DFT results

Within rev-vdW-DF2, the transition state for P penetration into the Rh(111) surface (1.8 P atoms/nm², between its most stable site on the surface and that 2.15 to 4.3 Å deep) (remark: the saddle leads to a state with a displaced host atom) is found to have a height of P above the clean surface's top atoms of -1.01 Å, a distance from P to the nearest Rh of 2.19 Å and a Bader charge of P of 0.40 e.